Simulation summary

| compound | symmetry | system | theory | result |
|---|---|---|---|---|
| Hg5Se4Te | P3m1 | - | BEEF-vdW | formation energy from the elements -0.06 eV per atom |
| C<sub>10</sub>H<sub>10</sub>F<sub>4</sub>N<sub>2</sub>Pt | C2/m | - | GW (G0W0@HSE06) | calculated electronic band gap 3.44 eV |
| Ru<sub>2</sub>Al<sub>3</sub>Ga | C2 | - | vdW-DF3-opt1 | formation energy from the elements -0.62 eV per atom |
| SrPbMgH<sub>6</sub> | P3m1 | shear strain of +2.4% between the [0001] and [1-100] directions | HSE06 | calculated electronic band gap 2.13 eV |